DFT results

According to scalar-relativistic r²SCAN, an isolated pair of neutral Xe and W atoms (lowest electronic state found, relative to the separate atoms) (remark: not checked against measurements) has an interaction energy (0.4 Å apart) of 8534.9 eV, an interaction energy (0.45 Å apart) of 5908.7 eV, an interaction energy (0.5 Å apart) of 4231.0 eV, an interaction energy (0.6 Å apart) of 2329.7 eV, an interaction energy (0.7 Å apart) of 1341.1 eV and an interaction energy (0.8 Å apart) of 798.4 eV. At the scalar-relativistic MP2 level, a two-atom system of uncharged Sr and Hf in free space (most stable electronic state found, E = 0 for the dissociated atoms) (remark: not checked against measurements; lacks spin-orbit coupling, which matters here) shows an interaction energy (1.8 Å apart) of 9.174 eV, an interaction energy (2 Å apart) of 4.604 eV, an interaction energy (2.2 Å apart) of 2.861 eV, an interaction energy (2.4 Å apart) of 1.417 eV, an interaction energy (2.6 Å apart) of 0.702 eV and an interaction energy (2.8 Å apart) of 0.479 eV. According to scalar-relativistic CCSD(T), a two-atom system of uncharged Mg and Bi in free space (most stable electronic state found, E = 0 for the dissociated atoms) (remark: not checked against measurements) has an interaction energy (0.8 Å apart) of 326.7 eV and an interaction energy (0.9 Å apart) of 207.3 eV. According to scalar-relativistic ωB97M-V, a two-atom system of uncharged Ca and Kr in free space (most stable electronic state found, E = 0 for the dissociated atoms) (remark: not checked against measurements) has an interaction energy (1.2 Å apart) of 69.19 eV, an interaction energy (1.3 Å apart) of 49.28 eV, an interaction energy (1.4 Å apart) of 35.26 eV, an interaction energy (1.5 Å apart) of 25.37 eV, an interaction energy (1.6 Å apart) of 18.27 eV and an interaction energy (1.8 Å apart) of 9.428 eV. According to scalar-relativistic LDA, a two-atom system of uncharged Co and La in free space (most stable electronic state found, E = 0 for the dissociated atoms) (remark: not checked against measurements) has an interaction energy (0.3 Å apart) of 9180.0 eV, an interaction energy (0.35 Å apart) of 6147.4 eV, an interaction energy (0.4 Å apart) of 4298.6 eV, an interaction energy (0.45 Å apart) of 3024.9 eV, an interaction energy (0.5 Å apart) of 2149.6 eV and an interaction energy (0.6 Å apart) of 1162.5 eV. At the scalar-relativistic MP2 level, a two-atom system of uncharged I and Hg in free space (most stable electronic state found, E = 0 for the dissociated atoms) (remark: not checked against measurements) shows an interaction energy (1 Å apart) of 366.8 eV, an interaction energy (1.1 Å apart) of 234.5 eV, an interaction energy (1.2 Å apart) of 151.2 eV, an interaction energy (1.3 Å apart) of 98.38 eV, an interaction energy (1.4 Å apart) of 64.56 eV and an interaction energy (1.5 Å apart) of 42.55 eV. At the scalar-relativistic MP2 level, a two-atom system of uncharged Ni and Tc in free space (most stable electronic state found, E = 0 for the dissociated atoms) (remark: not checked against measurements) shows an interaction energy (0.3 Å apart) of 7749.9 eV, an interaction energy (0.35 Å apart) of 5203.6 eV, an interaction energy (0.4 Å apart) of 3611.6 eV, an interaction energy (0.45 Å apart) of 2572.6 eV, an interaction energy (0.5 Å apart) of 1886.4 eV and an interaction energy (0.6 Å apart) of 1017.8 eV. At the scalar-relativistic MP2 level, an isolated pair of neutral Al and Re atoms (lowest electronic state found, relative to the separate atoms) (remark: not checked against measurements; lacks spin-orbit coupling, which matters here) shows an interaction energy (1.5 Å apart) of 13.26 eV, an interaction energy (1.6 Å apart) of 8.273 eV, an interaction energy (1.8 Å apart) of 2.782 eV, an interaction energy (2 Å apart) of 0.572 eV and an interaction energy (2.2 Å apart) of -0.103 eV. According to scalar-relativistic Hartree-Fock, a two-atom system of uncharged N and W in free space (most stable electronic state found, E = 0 for the dissociated atoms) (remark: not checked against measurements) has an interaction energy (0.5 Å apart) of 775.6 eV, an interaction energy (0.6 Å apart) of 429.2 eV and an interaction energy (0.7 Å apart) of 243.2 eV. According to scalar-relativistic MP2, an isolated pair of neutral Na and Mg atoms (lowest electronic state found, relative to the separate atoms) (remark: not checked against measurements) has an interaction energy (0.35 Å apart) of 907.3 eV, an interaction energy (0.4 Å apart) of 645.8 eV, an interaction energy (0.45 Å apart) of 476.0 eV, an interaction energy (0.5 Å apart) of 363.3 eV, an interaction energy (0.6 Å apart) of 234.8 eV and an interaction energy (0.7 Å apart) of 156.7 eV. At the scalar-relativistic r²SCAN level, a two-atom system of uncharged N and Pd in free space (most stable electronic state found, E = 0 for the dissociated atoms) (remark: not checked against measurements) shows an interaction energy (0.45 Å apart) of 888.1 eV, an interaction energy (0.5 Å apart) of 660.1 eV, an interaction energy (0.6 Å apart) of 362.7 eV, an interaction energy (0.7 Å apart) of 198.0 eV, an interaction energy (0.8 Å apart) of 110.2 eV and an interaction energy (0.9 Å apart) of 62.62 eV. At the scalar-relativistic CCSD(T) level, a two-atom system of uncharged Sr and Mo in free space (most stable electronic state found, E = 0 for the dissociated atoms) (remark: not checked against measurements; less sure, as one determinant describes the pair poorly) shows an interaction energy (2 Å apart) of 3.173 eV, an interaction energy (2.2 Å apart) of 1.847 eV and an interaction energy (2.4 Å apart) of 1.167 eV. At the scalar-relativistic LDA level, an isolated pair of neutral Li and W atoms (lowest electronic state found, relative to the separate atoms) (remark: not checked against measurements; lacks spin-orbit coupling, which matters here) shows an interaction energy (2.2 Å apart) of -1.642 eV. At the scalar-relativistic LDA level, an isolated pair of neutral O and Cr atoms (lowest electronic state found, relative to the separate atoms) (remark: not checked against measurements) shows an interaction energy (0.4 Å apart) of 810.0 eV, an interaction energy (0.45 Å apart) of 585.4 eV, an interaction energy (0.5 Å apart) of 420.8 eV, an interaction energy (0.6 Å apart) of 215.9 eV, an interaction energy (0.7 Å apart) of 112.8 eV and an interaction energy (0.8 Å apart) of 60.31 eV. According to scalar-relativistic Hartree-Fock, a two-atom system of uncharged Ne and Kr in free space (most stable electronic state found, E = 0 for the dissociated atoms) (remark: the same calculation in r2SCAN missed its lab check on noble gases' repulsion below 80 eV) has an interaction energy (2.8 Å apart) of 0.135 eV and an interaction energy (3 Å apart) of 0.064 eV. According to scalar-relativistic Hartree-Fock, a two-atom system of uncharged Mn and Re in free space (most stable electronic state found, E = 0 for the dissociated atoms) (remark: not checked against measurements) has an interaction energy (0.7 Å apart) of 694.0 eV, an interaction energy (0.8 Å apart) of 388.8 eV and an interaction energy (0.9 Å apart) of 225.9 eV. According to scalar-relativistic PBE0, a two-atom system of uncharged Be and Hg in free space (most stable electronic state found, E = 0 for the dissociated atoms) (remark: not checked against measurements) has an interaction energy (1 Å apart) of 47.61 eV, an interaction energy (1.1 Å apart) of 31.33 eV, an interaction energy (1.2 Å apart) of 21.02 eV, an interaction energy (1.3 Å apart) of 14.29 eV, an interaction energy (1.4 Å apart) of 9.809 eV and an interaction energy (1.5 Å apart) of 6.735 eV. At the scalar-relativistic MP2 level, a two-atom system of uncharged Mn and Ba in free space (most stable electronic state found, E = 0 for the dissociated atoms) (remark: not checked against measurements) shows an interaction energy (2.4 Å apart) of 2.384 eV and an interaction energy (2.6 Å apart) of 1.863 eV. According to scalar-relativistic MP2, an isolated pair of neutral Ne and Hf atoms (lowest electronic state found, relative to the separate atoms) (remark: not checked against measurements; lacks spin-orbit coupling, which matters here; less sure, as one determinant describes the pair poorly) has an interaction energy (0.8 Å apart) of 188.9 eV and an interaction energy (0.9 Å apart) of 117.1 eV. At the scalar-relativistic r²SCAN level, a two-atom system of uncharged Si and In in free space (most stable electronic state found, E = 0 for the dissociated atoms) (remark: not checked against measurements) shows an interaction energy (0.25 Å apart) of 7420.5 eV, an interaction energy (0.3 Å apart) of 4933.1 eV, an interaction energy (0.35 Å apart) of 3434.4 eV, an interaction energy (0.4 Å apart) of 2419.0 eV, an interaction energy (0.45 Å apart) of 1739.1 eV and an interaction energy (0.5 Å apart) of 1281.8 eV. At the scalar-relativistic PBE0 level, a two-atom system of uncharged Ga and Se in free space (most stable electronic state found, E = 0 for the dissociated atoms) (remark: not checked against measurements) shows an interaction energy (0.6 Å apart) of 933.9 eV, an interaction energy (0.7 Å apart) of 542.6 eV, an interaction energy (0.8 Å apart) of 304.5 eV, an interaction energy (0.9 Å apart) of 178.0 eV, an interaction energy (1 Å apart) of 108.3 eV and an interaction energy (1.1 Å apart) of 67.64 eV. According to scalar-relativistic Hartree-Fock, a two-atom system of uncharged Cr and Ga in free space (most stable electronic state found, E = 0 for the dissociated atoms) (remark: not checked against measurements) has an interaction energy (1.2 Å apart) of 43.95 eV, an interaction energy (1.3 Å apart) of 29.09 eV, an interaction energy (1.4 Å apart) of 19.68 eV, an interaction energy (1.5 Å apart) of 13.55 eV, an interaction energy (1.6 Å apart) of 9.386 eV and an interaction energy (1.8 Å apart) of 4.527 eV. According to scalar-relativistic Hartree-Fock, an isolated pair of neutral Co and Zn atoms (lowest electronic state found, relative to the separate atoms) (remark: not checked against measurements) has an interaction energy (0.25 Å apart) of 8543.5 eV, an interaction energy (0.3 Å apart) of 5537.4 eV, an interaction energy (0.35 Å apart) of 3798.4 eV, an interaction energy (0.4 Å apart) of 2583.2 eV, an interaction energy (0.45 Å apart) of 1767.4 eV and an interaction energy (0.5 Å apart) of 1241.4 eV. According to scalar-relativistic r²SCAN, an isolated pair of neutral Ar and Rb atoms (lowest electronic state found, relative to the separate atoms) (remark: not checked against measurements) has an interaction energy (0.5 Å apart) of 1267.3 eV, an interaction energy (0.6 Å apart) of 727.8 eV, an interaction energy (0.7 Å apart) of 458.3 eV, an interaction energy (0.8 Å apart) of 304.5 eV, an interaction energy (0.9 Å apart) of 206.3 eV and an interaction energy (1 Å apart) of 139.9 eV.